cubic Y2O3 in Ia-3, Zr on Y's site next to a vacancy of O, charge -1, on the Y site with 6 O at 2.25 to 2.33 Å, atom: Y with 5 O at 2.23 to 2.34 Å, 2.3 Å from the defect by r²SCAN ΔSCF (remark: such values missed their lab check, which had only other elements; the ground state's spin is unsure) → initial-state Y 3d binding-energy shift with respect to the corresponding site in the pristine crystal -0.17 eV